transition-state theory on optB88-vdW//r2SCAN+rVV10 predicts that dicarbonyl(cyclopentadienyl)cobalt adsorbed on OH-terminated amorphous HfO2 (6.7 OH nm⁻²) (1.19 nm² supercell) (remark: not checked against measurements; one patch of a glass that a learned potential made) has an Arrhenius activation energy of molecular desorption at 250 °C of 0.92 eV, a 150 °C rate constant for desorption as the intact molecule, as log10(k/s⁻¹) of 6.9, a 250 °C rate constant for desorption as the intact molecule, as log10(k/s⁻¹) of 9.0, a 350 °C rate constant for desorption as the intact molecule, as log10(k/s⁻¹) of 10.4 and a 450 °C rate constant for desorption as the intact molecule, as log10(k/s⁻¹) of 11.4.
transition-state theory on r2SCAN+rVV10 gives the reaction Ru(tmm)(CO)3 → Ru(tmm)(CO)2* + CO* (Ru(tmm)(CO)3 = tricarbonyl(trimethylenemethane)ruthenium) at a full inhibitor layer of p-toluidine (bound by toluidine → C7H8N* + ½ H2; 5.6 per nm²) on pristine TiN(100) (lateral cell area 1.78 nm², under 10 Pa of gas) (remark: not checked against measurements; a surface atom is drawn up, over an unknown barrier; from a constrained structure, not a true saddle; its electronic state is in doubt; with estimated vibrations) an Arrhenius activation energy for reaction from the adsorbed state (250 °C) of 6.43 eV, a log10 of the prefactor of the reaction from the adsorbed state in s⁻¹ at 250 °C of 11.3, a log10 of the surface reaction rate constant relative to the adsorbed state, k in s⁻¹, T = 250 °C of -50.6 and a log10 of the reaction probability per surface collision at 250 °C of -65.6.
r2SCAN+rVV10 gives the reaction Hf(NMe2)4 → C8H23HfN4* + H* (by C-H scission; Hf(NMe2)4 = tetrakis(dimethylamido)hafnium) at a full inhibitor layer of (3-aminopropyl)triethoxysilane (bound by APTES → SiC7H18NO2* + C2H5O*; 1.3 per nm²) on bare W(110) slab (1.48 nm² supercell) (remark: not checked against measurements; the reference layer relaxed to a lower form) an apparent barrier (transition state vs. separated reactants) of 1.00 eV, an activation energy E_a referenced to the adsorbed state of 1.71 eV and a ΔE_TS, inhibited minus uninhibited surface, each at its best site of 4.62 eV.
transition-state theory on ωB97M-V//r2SCAN+rVV10 predicts that the reaction O-H* + Mn(iPr-amd)2 → O-Mn(iPr-amd)* + HiPr-amd (Mn(iPr-amd)2 = bis(N,N'-diisopropylacetamidinato)manganese) on OH-terminated amorphous SiO2 (4.1 OH nm⁻²) (lateral cell area 1.45 nm², under 10 Pa of gas) (remark: r2SCAN+rVV10 missed its lab check on sticking probabilities; an upper limit; no saddle was found; one patch of a glass that a learned potential made; the slab has a lower form) has a log10 of the reaction probability per surface collision at 250 °C of 0.0.